Compound; Symmetry; Case; Theory; Work function [eV]
(100)-oriented ScRuH surface; Pmma; -; r2SCAN meta-GGA; 4.40
Pt3In7; Im-3m; (110) surface; GGA-PBE; 4.05
(110)-oriented La2Os surface; Pnnm; -; GGA-PBE; 2.60
(0001)-oriented NiThTe surface; P-3m1; nonmagnetic calculation; r²SCAN+rVV10; 5.00
(001)-oriented BaSrCuSi surface; Pmmn; -; r2SCAN meta-GGA; 2.32
(001)-oriented BaLu11Ir12 surface; P4/mmm; -; r2SCAN meta-GGA; 1.65
(010)-oriented Mg3Pd5 surface; Pbam; -; r2SCAN meta-GGA; 3.96
(10-10)-oriented MoB2P4 surface; P6_3/mmc; -; r2SCAN meta-GGA; 4.68
(010)-oriented NaYSi surface; Cmcm; -; r²SCAN+rVV10; 2.86
(001)-oriented tungsten sulfoselenide surface; Pnma; -; r²SCAN+rVV10; 5.19
LiPr2Ni2; P4/mbm; (201) surface, no spin; r2SCAN meta-GGA; 2.97
(0001)-oriented KW2P3 surface; P6_3/mmc; -; GGA-PBE; 1.92
(10-12)-oriented osmium monoboride surface; P6_3/mmc; -; GGA-PBE; 4.98
(131)-oriented DyNiGe2 surface; Cmcm; nonmagnetic calculation; r2SCAN meta-GGA; 4.14
(100)-oriented B2 ZrRu surface; Pm-3m; -; r²SCAN+rVV10; 3.43
(100)-oriented CaNi4In surface; F-43m; -; r2SCAN meta-GGA; 2.85